Computed values

Task: estimate the r2SCAN+rVV10 result for PbAgTlAs₂S₅ (P-1).
Answer: zz component of the Tl electric-field-gradient tensor in its principal axis system -12.7 ×10²¹ V/m², EFG asymmetry parameter η at the Tl site 0.84, zz component of the Ag electric-field-gradient tensor in its principal axis system 9.27 ×10²¹ V/m², EFG asymmetry parameter η at the Ag site 0.45, zz component of the Pb electric-field-gradient tensor in its principal axis system -9.11 ×10²¹ V/m² and EFG asymmetry parameter η at the Pb site 0.48

Q: What does r²SCAN give for Ir₃NbY₂ (P6₃/mmc)?
A: The zz component of the Y electric-field-gradient tensor in its principal axis system is 2.93 ×10²¹ V/m², the EFG asymmetry parameter η at the Y site is 0.00, the zz component of the Nb electric-field-gradient tensor in its principal axis system is -12.9 ×10²¹ V/m², the EFG asymmetry parameter η at the Nb site is 0.00, the abs(CQ) for Nb is 99.7 MHz and the frequency of the uppermost Nb NQR line is 16.6 MHz.

Q: What does r²SCAN give for Zn₂CuPt₃Mg₃ (P-62m)?
A: The zz component of the Mg electric-field-gradient tensor in its principal axis system is 0.68 ×10²¹ V/m², the EFG asymmetry parameter η at the Mg site is 0.12, the abs(CQ) for Mg is 3.28 MHz, the frequency of the uppermost Mg NQR line is 0.981 MHz, the zz component of the Cu electric-field-gradient tensor in its principal axis system is 4.34 ×10²¹ V/m² and the EFG asymmetry parameter η at the Cu site is 0.00.

Task: estimate the r²SCAN result for Ti₃PN (Cmcm).
Answer: zz component of the P electric-field-gradient tensor in its principal axis system -1.36 ×10²¹ V/m², EFG asymmetry parameter η at the P site 0.07, zz component of the N electric-field-gradient tensor in its principal axis system -1.62 ×10²¹ V/m², EFG asymmetry parameter η at the N site 0.72, abs(CQ) for N 0.801 MHz and frequency of the uppermost N NQR line 0.746 MHz

Task: estimate the r2SCAN+rVV10 result for La₄SiBiSe₂ (P2/m).
Answer: zz component of the Si electric-field-gradient tensor in its principal axis system 0.36 ×10²¹ V/m², EFG asymmetry parameter η at the Si site 0.28, zz component of the Bi electric-field-gradient tensor in its principal axis system 4.64 ×10²¹ V/m², EFG asymmetry parameter η at the Bi site 0.88, abs(CQ) for Bi 47.3 MHz and frequency of the uppermost Bi NQR line 7.37 MHz

Q: What does r2SCAN+U give for TiCeO₃Br (C2/m)?
A: The zz component of the Ti electric-field-gradient tensor in its principal axis system is 5.84 ×10²¹ V/m², the EFG asymmetry parameter η at the Ti site is 0.34, the abs(CQ) for Ti is 34.9 MHz, the frequency of the uppermost Ti NQR line is 7.38 MHz, the zz component of the Br electric-field-gradient tensor in its principal axis system is -3.55 ×10²¹ V/m² and the EFG asymmetry parameter η at the Br site is 0.94.

Task: estimate the r²SCAN result for CrFeRh6 (P4/mmm).
Answer: zz component of the Cr electric-field-gradient tensor in its principal axis system -0.21 ×10²¹ V/m², EFG asymmetry parameter η at the Cr site 0.00, abs(CQ) for Cr 0.767 MHz, frequency of the uppermost Cr NQR line 0.383 MHz, zz component of the Fe electric-field-gradient tensor in its principal axis system -1.21 ×10²¹ V/m² and EFG asymmetry parameter η at the Fe site 0.00

Q: What does r²SCAN give for Ga₃ZnAg₂ (C2/m)?
A: The zz component of the Zn electric-field-gradient tensor in its principal axis system is -3.82 ×10²¹ V/m², the EFG asymmetry parameter η at the Zn site is 0.10, the abs(CQ) for Zn is 11.3 MHz and the frequency of the uppermost Zn NQR line is 3.38 MHz.

Q: What does r²SCAN give for GdCoIn5 (P4/mmm)?
A: The zz component of the Gd electric-field-gradient tensor in its principal axis system is 0.81 ×10²¹ V/m², the EFG asymmetry parameter η at the Gd site is 0.68, the abs(CQ) for Gd is 25.0 MHz, the frequency of the uppermost Gd NQR line is 13.4 MHz, the zz component of the Co electric-field-gradient tensor in its principal axis system is -0.65 ×10²¹ V/m² and the EFG asymmetry parameter η at the Co site is 0.65.

Task: estimate the r2SCAN+rVV10 result for AgCsPS₃ (C2/m).
Answer: zz component of the P electric-field-gradient tensor in its principal axis system -1.64 ×10²¹ V/m² and EFG asymmetry parameter η at the P site 0.49

Q: What does r²SCAN give for Sn₂Cu₄Ca (I4/mcm)?
A: The zz component of the Ca electric-field-gradient tensor in its principal axis system is 3.37 ×10²¹ V/m², the EFG asymmetry parameter η at the Ca site is 0.00, the abs(CQ) for Ca is 3.32 MHz, the frequency of the uppermost Ca NQR line is 0.712 MHz, the zz component of the Cu electric-field-gradient tensor in its principal axis system is -2.13 ×10²¹ V/m² and the EFG asymmetry parameter η at the Cu site is 0.37.

Task: estimate the r2SCAN+U result for T′-phase CuSm₂O₄.
Answer: zz component of the Cu electric-field-gradient tensor in its principal axis system -5.25 ×10²¹ V/m², EFG asymmetry parameter η at the Cu site 0.00, abs(CQ) for Cu 27.9 MHz and frequency of the uppermost Cu NQR line 14.0 MHz